Compound & Space group & Theory & Result \\
\hline
Zr2NbSn & P4/mmm, tetragonal & r²SCAN & average volume per atom 21 Å^3/atom \\
YZr2Co9 & R-3m, rhombohedral & r²SCAN & closest Co–Co contact distance 2.39 Å; shortest Zr–Co bond length 2.81 Å; shortest Y–Co bond length 2.83 Å \\